Simulation summary

Calculations on LiGa2SbSe2 [P63mc] (temperature: 300, carriers: electrons, doping: 19) with AMSET in r2SCAN with spin-orbit coupling yield a mobility of electrons at 300 K by AMSET of 237 cm²/(V s), a Seebeck coefficient with 10¹⁹ electrons per cm³ at 300 K by AMSET of -184 μV/K and a peak power factor with electrons at 300 K by AMSET of 11.0 μW/(cm K²).
With AMSET in r2SCAN, we obtain for CsPrS2 [P63/mmc] (temperature: 300, carriers: electrons, doping: 19) a mobility of electrons at 300 K by AMSET of 22 cm²/(V s), a Seebeck coefficient with 10¹⁹ electrons per cm³ at 300 K by AMSET of -300 μV/K and a peak power factor with electrons at 300 K by AMSET of 19.5 μW/(cm K²).
With AMSET in r2SCAN with spin-orbit coupling, we obtain for the zinc scandium selenide ZnSc2Se4 [Fd-3m] (temperature: 300, carriers: electrons, doping: 19) a mobility of electrons at 300 K by AMSET of 151 cm²/(V s), a Seebeck coefficient with 10¹⁹ electrons per cm³ at 300 K by AMSET of -133 μV/K and a peak power factor with electrons at 300 K by AMSET of 6.0 μW/(cm K²).
With AMSET in r2SCAN with spin-orbit coupling, we obtain for Mg13InTe7Se7 [R3] (temperature: 300, carriers: electrons, doping: 19) a mobility of electrons at 300 K by AMSET of 24 cm²/(V s), a Seebeck coefficient with 10¹⁹ electrons per cm³ at 300 K by AMSET of -213 μV/K and a peak power factor with electrons at 300 K by AMSET of 2.3 μW/(cm K²).